First-principles data

Within r²SCAN+U, Y2Ni2O5 (Cmcm) is found to have a net magnetic moment μ of 0.00 Bohr magnetons per atom.